Simulation summary

We ran DFT (PBEsol) on the (010) facet of InGaS3 in Cc, #9 (film 10.0 angstroms in thickness) and found that its EA is 5.08 eV.
We ran hybrid DFT (HSE06) on the (100) facet of PbGeSSe in Pmn21, #31 (film 10.2 angstroms in thickness) and found that its EA is 3.75 eV.